Formula & Symmetry & Theory & Density [g cm⁻³] & Average nearest-neighbour interatomic distance [Å] & Lattice constant a [Å] & b-axis lattice constant [Å] & c [Å] & Lattice parameter β (conventional cell) [degrees] \\
\hline
CuGa$_2$LiS$_2$Se$_2$ & C2 & DFT-HSE06 & 4.309 & 2.346 & 12.59 & 5.393 & 5.396 & 114.7 \\